{"formula": "dissociation of PH2F into PH2 and F in the gas phase", "xc": "ωB97M-V//ωB97X-D3(BJ)", "remark": "not checked against measurements", "BDE at 0 K [eV]": 4.79}
{"formula": "N atom adsorbed on Rh(111) at a N precoverage of 6.0 nm⁻²", "case": "1.01 nm² cell", "xc": "optB88-vdW//rev-vdW-DF2", "remark": "the same calculation in rev-vdW-DF2 missed its lab check on clean surfaces; the layer rearranges into a lower form than its reference", "formation energy relative to NH3(g) and H2(g) [eV]": 1.16, "change in adsorption energy relative to the clean surface (positive = weaker binding) [eV]": 0.79}
{"formula": "bare Cu(100) surface", "case": "ordered monolayer of the carboxylic acid C13H26O2 (R-COOH → RCOO* + ½ H2, R = dodecyl), 4.51 molecules per nm², 2 per cell", "xc": "rev-vdW-DF2", "remark": "this kind of calculation missed its lab check; such changes were mostly too negative", "WF shift vs. uncoated substrate [eV]": -0.79}
{"formula": "Ruddlesden-Popper Sr2TiO4 supercell (4 f.u.) in which Ba replaces 4 of the Sr atoms", "case": "lowest arrangement found, stress-free, space group P4/nmm, the ideal Ruddlesden-Popper cell's axes a ≤ b", "xc": "DFT (LDA)", "remark": "the same calculation in PBEsol on the r2SCAN+rVV10 structure missed its lab check", "optical dielectric constant along the a axis": 5.26, "ε∞ along b": 5.26, "c-axis electronic dielectric constant": 4.96}
{"formula": "gaseous GeH2I2⁻", "case": "doublet, anion of: diiodogermane", "xc": "ωB97X-D3(BJ)", "Ge–H distance (center to ligand) [angstrom]": 1.555, "Ge–I distance (center to ligand) [angstrom]": 2.741, "hydrogen–germanium–hydrogen angle [°]": 105, "H–Ge–I angle [°]": 98, "iodine–germanium–iodine angle [°]": 154}
{"formula": "amorphous InGaZnO4", "case": "O atom (bonded to 1 In and 2 Ga; 3.67 Å from the defect) at an O vacancy (charge +2; the missing O was bonded to 1 In, 2 Ga and 1 Zn; nearest metals Ga at 2.3 Å, In at 2.4 Å, Ga at 2.5 Å, Ga at 2.8 Å and Zn at 2.9 Å)", "xc": "DFT-r2SCAN", "remark": "such values missed their lab check; a learned potential made the glass", "¹⁷O quadrupolar coupling constant C_Q [MHz]": 5.99, "asymmetry parameter of the nuclear quadrupole interaction": 0.21}
{"formula": "amorphous Zr2Al2O7", "case": "reaction Zr-O + HF → Zr-F + H-O of one molecule with one Zr-O bond, at one 2.12 Å bond picked for a low transition state, with the attacked Zr bonded to 6 O, and the leaving O to 2 Al and 1 Zr at angles of 108° and 130° to the bond", "xc": "rev-vdW-DF2 on r2SCAN+rVV10 geometries", "remark": "the same calculation in r2SCAN+rVV10 missed its lab check on reaction energies; a learned potential made the glass; other bonds change too; the search is unsure in glasses with a metal; the molecule falls apart with no barrier; the attacked bond doesn't fully break", "overall reaction energy from the free gas molecule and guest-free glass to the product (negative if downhill) [eV]": -0.81}
{"formula": "amorphous In-Ga-Zn oxide (In:Ga:Zn = 2:1:2)", "case": "O atom (bonded to 1 In, 1 Ga and 1 Zn at 1.80 to 2.08 Å), defect-free, quenched sample 2", "xc": "r2SCAN with semicore states", "remark": "such values missed their lab check; a learned potential made the glass", "¹⁷O quadrupolar coupling constant C_Q [MHz]": -5.48}
{"formula": "amorphous SiO2 on rutile SnO2(101)", "case": "Sn atom (bonded to 6 O at 2.05 to 2.08 Å; 6.4 Å into the rutile SnO2 from the interface) in a stack", "xc": "PBEsol ΔSCF on HSE06 geometries", "remark": "atoms' shifts narrowly missed their lab check; one small model of the interface", "core-level Sn 3d binding-energy shift (relative to the mean line inside the rutile SnO2) [eV]": 0.05, "initial-state part of the Sn 3d shift (relative to the mean line inside the rutile SnO2) [eV]": 0.05, "final-state (screening) part of the Sn 3d shift (relative to the mean line inside the rutile SnO2) [eV]": 0.00}
{"formula": "zirconium disilicide(010) slab", "sg": "Cmcm", "case": "outer planes as cut: Zr/Si2/Zr/Si at depths of 0.0/2.1/4.3/5.0 Å, axes: 3.7 × 14.8 × 3.7 Å", "xc": "rev-vdW-DF2", "remark": "not checked against measurements", "γ_surf (at mid-range chemical potentials) [J/m2]": 3.63, "γ_surf (Si-poor limit) [J/m2]": 3.57, "γ_surf (Si-rich limit) [J/m2]": 3.70}
{"formula": "unpassivated silicon (100) in the p(2×2) tilted-dimer structure", "case": "Cl atom (in ClH2Si; bonded to Si) of reacted SiH2Cl2 (split into ClH2Si (on Si) and Cl (on Si)), coverage 0.85 per nm²", "xc": "PBEsol ΔSCF on r2SCAN+rVV10 geometries", "remark": "its lab check passed, but had no case like this; other products may be lower", "Cl 2p3/2 XPS peak position on a binding-energy scale zeroed at the adsorbate-free surface's vacuum level and calibrated with one measured line [eV]": 204.55}
{"formula": "substitutional O on the N site at the 180° domain wall lying in the (10-10) plane of wurtzite AlN", "case": "the zigzag inversion boundary IDB*, charge +1, one defect per 93 Å² of wall", "xc": "r2SCAN+rVV10", "minimum O bond length at the lowest-energy domain-wall site [angstrom]": 1.92, "O Bader charge at the energetically favoured wall site [e]": -1.79, "shortest O bond length in the preferred domain [angstrom]": 1.95, "QB(O), lower-energy domain [e]": -1.80}